Calculated properties

r2SCAN, against HSE06's band edges run on Y3InO6 (yttrium indium oxide) (R-3), Co_{i} finished: position of the defect's donor level below E_CBM = 1.08 eV, acceptor CTL w.r.t. VBM = 4.31 eV, depth of the defect's deepest level from the nearer band edge = 2.59 eV
r2SCAN+rVV10 run on orthorhombic perovskite SrHfO3 (Pnma) finished: D_calc = 7.71 g/cm³, energy above the convex hull of competing phases = -51 meV/atom, cohesive energy (E_coh) = 7.15 eV per atom [observed: density 7.6 g/cm³ (orthorhombic perovskite)]
DFT-r2SCAN run on ZrHg intermetallic (P4/mmm), (101)-oriented surface finished: surface energy per unit area = 1.4 J m⁻²
DFT-r2SCAN run on ScGa3N4 (scandium gallium nitride) (Cm) finished: D_calc = 5.30 g/cm³, energy above the convex hull of competing phases = 136 meV/atom
DFT-r2SCAN run on Zr2V3Ru intermetallic (P6_3/mmc), (10-11)-oriented surface finished: surface energy per unit area = 2.5 J m⁻²
DFT-HSE06 run on La2AlS (lanthanum aluminum sulfide) (Cmcm) finished: theoretical E_gap = 0.0 eV
DFT-r2SCAN run on PrHgTl intermetallic (P-62m) finished: D_calc = 10.97 g/cm³, energy above the convex hull of competing phases = 67 meV/atom, density of states at the Fermi energy = 0.40 per eV per atom
DFT-r2SCAN run on Pd4GaSi (palladium gallium silicide) (Pmc2_1) finished: D_calc = 10.01 g/cm³, energy above the convex hull of competing phases = -10 meV/atom, cohesive energy (E_coh) = 4.66 eV per atom, density of states at the Fermi energy = 0.24 per eV per atom
DFT-r2SCAN run on NaSmO2 (sodium samarium oxide) (I4_1/amd) finished: bulk modulus K = 99 GPa
DFT-r2SCAN run on Zr4Pd2N (Fd-3m) finished: D_calc = 8.08 g/cm³, energy above the convex hull of competing phases = 0 meV/atom, cohesive energy (E_coh) = 6.12 eV per atom, density of states at the Fermi energy = 0.64 per eV per atom
DFT-r2SCAN run on BaNdCuTe3 (barium neodymium copper telluride) (Cmcm), (011)-oriented surface finished: surface energy per unit area = 0.4 J m⁻²
DFT-r2SCAN run on Ti5NbC3 (C2/m), (010) surface finished: surface energy per unit area = 2.6 J m⁻²